clean ruthenium (0001) versus OH-terminated amorphous SiO2 (4.1 OH/nm²), initial uptake of bis(ethylcyclopentadienyl)ruthenium after the inhibitor benzotriazole (100 Pa; a layer with a one-molecule gap in each cell wherever it stays), precursor pressure of 10 Pa by transition-state theory on r²SCAN+rVV10 (no better than guessing on published processes) (remark: this method missed its lab check on sticking probabilities; first steps on ideal surfaces, not a film's selectivity; one patch of a glass that a learned potential made; the slab has a lower form; this approach missed its lab check on selectivity; uptake on Ru(0001) may be too high; uptake on SiO2 may be too low) → orders of magnitude by which uptake on Ru(0001) is faster than on SiO2 at 250 °C 17.5, orders of magnitude by which uptake on Ru(0001) is faster than on SiO2 at 350 °C 15.1